First-principles data

orthorhombic NiGe(101) on a cubic ThO₂(111) substrate by r2SCAN+rVV10 => shortest nearest-neighbour distance across the interface 1.99 angstrom, interface dipole 1.21 eV
Mg/6H-SiC(000-1) Schottky contact by r2SCAN with HSE06 band edges (remark: this method failed its lab check) => barrier height ΦBn 0.88 eV, barrier height ΦBp 2.03 eV [expt.: Mg on SiC (6H): Schottky barrier for electrons = 0.3 eV (n-type, Si-face, I-V)]
orthorhombic MoP₂(111)/cubic HfO₂(110) Schottky contact by r2SCAN+rVV10 with HSE06 band edges (remark: this method failed a lab check: a barrier's change between two metals on one substrate) => barrier height ΦBn 2.00 eV, barrier height ΦBp 3.43 eV
hexagonal MoN(10-10) on a tetragonal AgIn₅Se₈(001) substrate by r2SCAN+rVV10 (remark: this method failed a lab check: work of separation) => work of separation (WoS) 0.97 J m⁻²
TiIr/InGaP₂(001) Schottky contact by r2SCAN with HSE06 band edges (remark: this method failed its lab check) => barrier height ΦBn 0.70 eV, barrier height ΦBp 1.03 eV
orthorhombic Bi₂S₃(100) on a trigonal Si₃N₄(10-10) substrate by r2SCAN+rVV10 => work of separation (WoS) 1.14 J m⁻², shortest nearest-neighbour distance across the interface 2.13 angstrom, interface dipole -0.49 eV
largely disordered Cd3Ni on amorphous HfO2 with 7 O/nm² between them by r2SCAN with HSE06 band edges (remark: a learned potential made the glass; doubtful) => barrier height ΦBp 2.921 eV
cubic MgAg(100) on a tetragonal AgIn₅Se₈(001) substrate by r2SCAN+rVV10 => shortest nearest-neighbour distance across the interface 2.54 angstrom, interface dipole -1.80 eV
rhombohedral MnTiO₃(01-12) on a hexagonal ZnO(11-20) substrate by r2SCAN+rVV10 => work of separation (WoS) 2.14 J m⁻², shortest nearest-neighbour distance across the interface 1.96 angstrom, interface dipole -0.15 eV
MgF₂(110) (rutile type) covered by In(101) by r2SCAN+rVV10 (remark: this method failed a lab check: a work of adhesion's change between two substrates) => interfacial cleavage energy 0.40 J m⁻², Wad (capped at 2γ_metal) 0.40 J m⁻², angle of contact 103 deg
a-Si₀.₆Hf₀.₄O₁.₂₂N₀.₅₂ on a 4H-SiC substrate by dielectric-dependent PBE0 (remark: a learned potential made the glass) => calculated band-gap energy of the gate insulator 5.846 eV
tetragonal LaOF(001) on a tetragonal TiAl(110) substrate by r2SCAN+rVV10 (remark: an idealized interface; this method failed its lab check) => relaxed-ion inverse interface capacitance 1.1 m²/F, excess equivalent oxide thickness Δteq with ions relaxed in the field 0.4 angstrom